First-principles data

## KCu₃SSe (P3m1, #156)
r2SCAN results
lowest optical phonon at the zone centre (negative if imaginary): 64.50 cm⁻¹
mean electronic relative permittivity: 5.504
long-wavelength refractive index (mean over directions): 2.346

## Zn₂Ga₃AlO₈ (R-3m, #166)
SevenNet-l3i5 (machine-learned potential) results
remark: without LO-TO splitting
highest zone-center phonon frequency: 668 cm⁻¹

## PdSn (P2₁3, #198)
r²SCAN+rVV10 results
calculated band gap: 0.00 eV
experiment: PdSn (B31, Pnma): band gap 0 eV (a metal, no gap)

## Pt₂CuAl (I4/mmm, #139)
SCAN results
volume: 13.3 Å³ per atom

## Ba₂LaTaSe₆ (R-3, #148)
PBEsol results
volume: 29.7 Å³ per atom

## Lu₄S₂TeSeH₄ (C2/m, #12)
r2SCAN results
remark: without LO-TO splitting
highest zone-center phonon frequency: 1225 cm⁻¹

## La₄Ni₃PtZn₂ (Cm, #8)
AM05 results
density of states within about 0.4 eV of the Fermi level: 0.774 states/eV per atom

## KNaLiAsS₄ (I-4, #82)
r²SCANh results
volume: 23.8 Å³ per atom